InSbS<sub>2</sub> in R3m, rhombohedral, ε<sub>biax</sub> = -0.75% in the (0001) plane; r2SCAN+rVV10; harmonic mean of the directional hole effective masses: 0.502 m0; E(ε) − E(0): 0.678 meV/atom; average in-plane normal stress (+ tensile, − compressive): -0.578 GPa
C<sub>4</sub>F<sub>6</sub> in R-3m, rhombohedral, at 1.5 GPa; HSE06+D3; calculated band gap E<sub>g</sub>: 7.61 eV
ScMn<sub>2</sub>Al<sub>4</sub> in I4/mmm, tetragonal; MACE-MPA-0 (machine-learned potential); single-crystal elastic constant C44: 57.77 GPa; polycrystalline Poisson's ratio ν (Hill average): 0.202; polycrystalline P-wave velocity: 6.614 km/s; isotropic aggregate V<sub>S</sub>: 4.040 km/s; Debye temperature (elastic): 537.5 K
Sc<sub>2</sub>PSb in P6<sub>3</sub>/mmc, hexagonal; DFT (LDA); average volume per atom: 20.5 A^3/atom
W<sub>2</sub>RuCo<sub>3</sub> in R-3m, rhombohedral; DFT-r2SCAN (remark: doubtful: the cells may be in different spin or electronic states, so their differences needn't come from the stated change); R(589 nm): 64.19 %; index of refraction at 589 nm: 3.305
ZnHg4STe4 in Imm2; DFT-PBEsol; average volume per atom: 31.1 A^3/atom
Pd4Cu3Sn2 in C2/m, +2% biaxial strain in the (100) plane; WC; density of states N(E) averaged over approximately E<sub>F</sub> ± 0.2 eV: 0.299 states/eV per atom
C<sub>6</sub>H<sub>6</sub>IP in P2<sub>1</sub>/m, monoclinic; rVV10 (remark: without LO-TO splitting); top zone-centre optical mode: 3078 cm^-1
tetragonal CHN in I4mm, at 3 GPa; PBE0; calculated minimum direct energy gap: 8.710 eV
WCo7 in I4/mmm; LDA+SOC; net magnetic moment μ: 0.80 μB/atom
ilmenite NiTiO3 in R-3; DFT-PBEsol (remark: not the ground state); formation energy: -2.13 eV atom⁻¹; vs experimental value: formation enthalpy -1202.4 kJ/mol (298 K)
PtTa<sub>2</sub>Te<sub>6</sub> in C2/m, monoclinic, at 0.5 GPa; rev-vdW-DF2; calculated band gap E<sub>g</sub>: 0.00 eV
Sn2PtS3Se3 in P3m1, +1% uniaxial strain along [1-100]; HSE06+D3; calculated band gap E<sub>g</sub>: 0.93 eV
CdClI in P2<sub>1</sub>/m, monoclinic; DFT (LDA) (remark: doubtful: it relaxed to a cell whose proportions differ from the given one's by over 8%); average volume per atom: 27.6 A^3/atom
Cs<sub>4</sub>RbCuSb<sub>2</sub> in R-3m, rhombohedral, under uniaxial strain of +2% in the [1-100] direction; DFT-r2SCAN; E(ε) − E(0): 0.239 meV/atom; stress along the uniaxial loading direction (positive for tension): 0.095 GPa
platinous sulfide in P4<sub>2</sub>/m, tetragonal; MACE-MPA-0 (machine-learned potential); formation energy: -0.38 eV atom⁻¹; vs experimental value: PtS (cooperite, P42/mmc): formation enthalpy -0.423 eV/atom